Task: estimate the optB88-vdW//rev-vdW-DF2 result for TaF4 adsorbed on N-terminated ε-TaN(10-11) (remark: the same calculation in rev-vdW-DF2 missed its lab check on binding energies).
Answer: harmonic Gibbs free energy of adsorption at 10 Pa and 200 °C -3.06 eV, harmonic Gibbs free energy of adsorption at 10 Pa and 300 °C -2.76 eV and harmonic Gibbs free energy of adsorption at 10 Pa and 400 °C -2.47 eV

Q: What does r²SCAN+rVV10//rev-vdW-DF2 give for Co(CO)4 adsorbed on the Si-terminated CoSi2(111) surface (remark: the same calculation in rev-vdW-DF2 missed its lab check on binding energies)?
A: The harmonic Gibbs free energy of adsorption at 10 Pa and 200 °C is -0.55 eV, the harmonic Gibbs free energy of adsorption at 10 Pa and 300 °C is -0.24 eV and the harmonic Gibbs free energy of adsorption at 10 Pa and 400 °C is 0.06 eV.

Q: What does r²SCAN+rVV10//rev-vdW-DF2 give for chd adsorbed on Si-terminated tetragonal WSi2(112) (chd: 1,3-cyclohexadiene) (remark: the same calculation in rev-vdW-DF2 missed its lab check on binding energies)?
A: The harmonic Gibbs free energy of adsorption at 10 Pa and 200 °C is -0.88 eV, the harmonic Gibbs free energy of adsorption at 10 Pa and 300 °C is -0.59 eV and the harmonic Gibbs free energy of adsorption at 10 Pa and 400 °C is -0.31 eV.

Q: What does rev-vdW-DF2 give for adsorbed CH3C(CH3)NCCH on Co/Si-terminated CoSi(100) (remark: this method missed its lab check on binding energies)?
A: The harmonic Gibbs free energy of adsorption at 10 Pa and 200 °C is -1.08 eV, the harmonic Gibbs free energy of adsorption at 10 Pa and 300 °C is -0.76 eV and the harmonic Gibbs free energy of adsorption at 10 Pa and 400 °C is -0.45 eV.

Task: estimate the optB88-vdW//rev-vdW-DF2 result for adsorbed POF3 on Mo(110) (remark: the same calculation in rev-vdW-DF2 missed its lab check on binding energies).
Answer: harmonic Gibbs free energy of adsorption at 10 Pa and 200 °C -0.58 eV, harmonic Gibbs free energy of adsorption at 10 Pa and 300 °C -0.33 eV and harmonic Gibbs free energy of adsorption at 10 Pa and 400 °C -0.08 eV

Q: What does rev-vdW-DF2 give for adsorbed SiCl3F on Ni/Si-terminated NiSi(111) (remark: this method missed its lab check on binding energies)?
A: The harmonic Gibbs free energy of adsorption at 10 Pa and 200 °C is 0.82 eV, the harmonic Gibbs free energy of adsorption at 10 Pa and 300 °C is 1.05 eV and the harmonic Gibbs free energy of adsorption at 10 Pa and 400 °C is 1.29 eV.

Task: estimate the optB88-vdW//rev-vdW-DF2 result for chd adsorbed on Si-terminated hexagonal MoSi2(10-11) (chd: 1,3-cyclohexadiene) (remark: the same calculation in rev-vdW-DF2 missed its lab check on binding energies).
Answer: harmonic Gibbs free energy of adsorption at 10 Pa and 200 °C -0.09 eV, harmonic Gibbs free energy of adsorption at 10 Pa and 300 °C 0.19 eV and harmonic Gibbs free energy of adsorption at 10 Pa and 400 °C 0.46 eV

Q: What does rev-vdW-DF2 give for adsorbed BF3 on Ir(211) (remark: this method missed its lab check on binding energies)?
A: The harmonic Gibbs free energy of adsorption at 10 Pa and 200 °C is 0.80 eV, the harmonic Gibbs free energy of adsorption at 10 Pa and 300 °C is 1.00 eV and the harmonic Gibbs free energy of adsorption at 10 Pa and 400 °C is 1.20 eV.

Q: What does optB88-vdW//rev-vdW-DF2 give for AlH(CH3)Cl adsorbed on Al-terminated γ-TiAl(110) (remark: the same calculation in rev-vdW-DF2 missed its lab check on binding energies)?
A: The harmonic Gibbs free energy of adsorption at 10 Pa and 200 °C is -0.42 eV, the harmonic Gibbs free energy of adsorption at 10 Pa and 300 °C is -0.14 eV and the harmonic Gibbs free energy of adsorption at 10 Pa and 400 °C is 0.12 eV.

Q: What does rev-vdW-DF2 give for Ti(CH3CH(CH3)O)4 adsorbed on N/Ti-terminated TiN(100) (remark: this method missed its lab check on binding energies)?
A: The harmonic Gibbs free energy of adsorption at 10 Pa and 200 °C is -2.03 eV, the harmonic Gibbs free energy of adsorption at 10 Pa and 300 °C is -1.64 eV and the harmonic Gibbs free energy of adsorption at 10 Pa and 400 °C is -1.26 eV.

Task: estimate the optB88-vdW//rev-vdW-DF2 result for MoOCl2 adsorbed on the Si-terminated Mo5Si3(110) surface (remark: the same calculation in rev-vdW-DF2 missed its lab check on binding energies).
Answer: harmonic Gibbs free energy of adsorption at 10 Pa and 200 °C -2.34 eV, harmonic Gibbs free energy of adsorption at 10 Pa and 300 °C -2.02 eV and harmonic Gibbs free energy of adsorption at 10 Pa and 400 °C -1.71 eV

Task: estimate the r²SCAN+rVV10//rev-vdW-DF2 result for AlH2(CH3O) adsorbed on Al-terminated Al3Ta(110) (remark: the same calculation in rev-vdW-DF2 missed its lab check on binding energies).
Answer: harmonic Gibbs free energy of adsorption at 10 Pa and 200 °C -1.42 eV, harmonic Gibbs free energy of adsorption at 10 Pa and 300 °C -1.15 eV and harmonic Gibbs free energy of adsorption at 10 Pa and 400 °C -0.88 eV

Q: What does r²SCAN+rVV10//rev-vdW-DF2 give for adsorbed AlHI2 on Al/Ir-terminated IrAl(110) (remark: the same calculation in rev-vdW-DF2 missed its lab check on binding energies; a bond is so stretched that an adsorbate may be little more than its pieces; some starts fell apart, so it may be short-lived)?
A: The harmonic Gibbs free energy of adsorption at 10 Pa and 200 °C is -2.34 eV, the harmonic Gibbs free energy of adsorption at 10 Pa and 300 °C is -2.07 eV and the harmonic Gibbs free energy of adsorption at 10 Pa and 400 °C is -1.81 eV.

Task: estimate the optB88-vdW//rev-vdW-DF2 result for Al(C2H5)2(acac) adsorbed on Al-terminated θ-CuAl2(001) (acac: acetylacetonate) (remark: the same calculation in rev-vdW-DF2 missed its lab check on binding energies).
Answer: harmonic Gibbs free energy of adsorption at 10 Pa and 200 °C -0.63 eV, harmonic Gibbs free energy of adsorption at 10 Pa and 300 °C -0.29 eV and harmonic Gibbs free energy of adsorption at 10 Pa and 400 °C 0.04 eV

Q: What does r²SCAN+rVV10//rev-vdW-DF2 give for adsorbed HI on Ru(0001) (remark: the same calculation in rev-vdW-DF2 missed its lab check on binding energies; some starts fell apart, so it may be short-lived)?
A: The harmonic Gibbs free energy of adsorption at 10 Pa and 200 °C is 0.15 eV, the harmonic Gibbs free energy of adsorption at 10 Pa and 300 °C is 0.36 eV and the harmonic Gibbs free energy of adsorption at 10 Pa and 400 °C is 0.57 eV.

Q: What does optB88-vdW//rev-vdW-DF2 give for the Si-terminated C49-TiSi2(021) slab (cell edges a < c < b) with adsorbed CH3CHCH2 (remark: the same calculation in rev-vdW-DF2 missed its lab check on binding energies)?
A: The harmonic Gibbs free energy of adsorption at 10 Pa and 200 °C is 0.24 eV, the harmonic Gibbs free energy of adsorption at 10 Pa and 300 °C is 0.51 eV and the harmonic Gibbs free energy of adsorption at 10 Pa and 400 °C is 0.78 eV.